Q: What does r2SCAN meta-GGA give for the (0001) surface of Zr4MoGe3 (P-31m)?
A: The surface energy per unit area is 1.88 J/m².

Task: estimate the r2SCAN meta-GGA result for the (10-13) surface of V4CAs3 (P63/mmc).
Answer: surface energy per unit area 1.70 J/m²

Task: estimate the r2SCAN meta-GGA result for a (001)-oriented surface of AlGeTc (P4/nmm).
Answer: surface energy per unit area 1.42 J/m²

Task: estimate the r2SCAN meta-GGA result for the (20-1) surface of Fr2GeO3 (C2/m).
Answer: surface energy per unit area 0.26 J/m²

Task: estimate the r2SCAN meta-GGA result for a (10-11)-oriented surface of Co2Fe3Ir3 (R-3m).
Answer: surface energy per unit area 2.37 J/m²

Task: estimate the r2SCAN meta-GGA result for a (100)-oriented surface of BeNiP (Pnma) (spin-unpolarized).
Answer: surface energy per unit area 0.23 J/m²

Task: estimate the r²SCAN+rVV10 result for a (110)-oriented surface of AgIn2NaSe4 (P2/m).
Answer: surface energy per unit area 0.51 J/m²

Q: What does r2SCAN meta-GGA give for a (30-1)-oriented surface of ordered CdSiAs0.5P1.5 (C2)?
A: The surface energy per unit area is 0.77 J/m².

Task: estimate the r2SCAN meta-GGA result for a (110)-oriented surface of holmium dodecaboride (HoB12) (Fm-3m).
Answer: surface energy per unit area 2.68 J/m²

Q: What does r²SCAN+rVV10 give for a (100)-oriented surface of InK5Se4 (P21/c)?
A: The surface energy per unit area is 0.29 J/m².

Q: What does r2SCAN meta-GGA give for a (11-20)-oriented surface of ordered Sn0.5Ge0.5Te (R3m)?
A: The surface energy per unit area is 0.29 J/m².

Task: estimate the r2SCAN meta-GGA result for a (310)-oriented surface of α-magnesium silver antimonide.
Answer: surface energy per unit area 0.63 J/m²

Q: What does r2SCAN meta-GGA give for the (100) surface of TiFeRuSi (P4/nmm) (no spin)?
A: The surface energy per unit area is 2.75 J/m².

Task: estimate the r2SCAN meta-GGA result for a (11-20)-oriented surface of N6Ta4Ti (P6322).
Answer: surface energy per unit area 2.41 J/m²

Task: estimate the r2SCAN meta-GGA result for a (132)-oriented surface of Be7N6Si (Pmm2).
Answer: surface energy per unit area 2.05 J/m²

Q: What does r2SCAN meta-GGA give for a (015)-oriented surface of BaHgSnSr (Amm2)?
A: The surface energy per unit area is 0.47 J/m².

Q: What does r²SCAN+rVV10 give for a (010)-oriented surface of carbon diselenide (CSe2) (Cmce)?
A: The surface energy per unit area is 0.14 J/m².

Task: estimate the r2SCAN meta-GGA result for the (110) surface of YPb3 (Pm-3m).
Answer: surface energy per unit area 0.46 J/m²

Q: What does r2SCAN meta-GGA give for a (01-15)-oriented surface of OSiTm (R-3m)?
A: The surface energy per unit area is 1.18 J/m².

Task: estimate the r2SCAN meta-GGA result for the (211) surface of Ni3GaH (Pm-3m) (no spin).
Answer: surface energy per unit area 2.04 J/m²

Q: What does r2SCAN meta-GGA give for the (210) surface of TiB12 (Fm-3m) (remark: perhaps lowered by a distortion)?
A: The surface energy per unit area is 2.35 J/m².

Q: What does r2SCAN meta-GGA give for the (001) surface of LuYCo4 (Immm)?
A: The surface energy per unit area is 1.89 J/m².

Task: estimate the r²SCAN+rVV10 result for a (2-10)-oriented surface of PF3·2HF (P1).
Answer: surface energy per unit area 0.11 J/m²

Q: What does r2SCAN meta-GGA give for a (113)-oriented surface of ordered Sn0.75Ge0.25 (P-4m2)?
A: The surface energy per unit area is 0.70 J/m².

Q: What does r2SCAN meta-GGA give for a (110)-oriented surface of Ag6MgY2 (I4/mmm)?
A: The surface energy per unit area is 0.91 J/m².

Task: estimate the r²SCAN+rVV10 result for a (001)-oriented surface of BaO3PdSr (Fddd).
Answer: surface energy per unit area 0.76 J/m²

Task: estimate the r2SCAN meta-GGA result for the (110) surface of ReTc2Si (P4/mmm).
Answer: surface energy per unit area 2.63 J/m²

Task: estimate the r²SCAN+rVV10 result for a (10-14)-oriented surface of B3Re2 (R-3m).
Answer: surface energy per unit area 3.41 J/m²

Q: What does r²SCAN+U give for the (03-32) surface of Pt2TiO6 (P321)?
A: The surface energy per unit area is 1.65 J/m².

Q: What does r2SCAN meta-GGA give for a (102)-oriented surface of Be2N8Si5 (P-42m) (remark: may be polar)?
A: The surface energy per unit area is 3.00 J/m².

Q: What does r2SCAN meta-GGA give for a (1-10)-oriented surface of CuFSe (P-1)?
A: The surface energy per unit area is 0.27 J/m².

Q: What does r²SCAN+rVV10 give for a (311)-oriented surface of Ge2NaO6Sr (Fm-3m)?
A: The surface energy per unit area is 1.03 J/m².